DFT results

Q: What does PET-OMat-S (machine-learned potential) give for chalcopyrite ZnGeSb$_{2}$ (space group I$\bar{4}$2d, no. 122)?
A: The elastic constant C44 is 27.26 GPa, the highest zone-centre vibration of the computed cell is 213.5 cm⁻¹, the Poisson's ratio (Hill average) is 0.291, the longitudinal speed of sound in a polycrystal is 3.639 km/s, the transverse speed of sound in a polycrystal is 1.976 km/s and the elastic Debye temperature is 212.1 K.

Q: What does PET-MAD-S 1.6 (machine-learned potential) give for RbLiHgF6 (space group P312)?
A: The elastic constant C44 is 11.91 GPa, the Poisson's ratio (Hill average) is 0.341, the longitudinal speed of sound in a polycrystal is 3.036 km/s, the transverse speed of sound in a polycrystal is 1.493 km/s and the elastic Debye temperature is 192.7 K.

Task: estimate the PET-OMat-S (machine-learned potential) result for Al$_{2}$ZrSi (space group I4/mmm, no. 139).
Answer: elastic constant C44 59.87 GPa, Poisson's ratio (Hill average) 0.245, longitudinal speed of sound in a polycrystal 6.934 km/s, transverse speed of sound in a polycrystal 4.028 km/s and elastic Debye temperature 519.6 K

Q: What does SevenNet-0 (machine-learned potential) give for Hf$_{4}$CN$_{3}$ (space group P4/mmm, no. 123)?
A: The elastic constant C44 is 83.20 GPa, the Poisson's ratio (Hill average) is 0.310, the longitudinal speed of sound in a polycrystal is 5.418 km/s, the transverse speed of sound in a polycrystal is 2.844 km/s and the elastic Debye temperature is 415.0 K.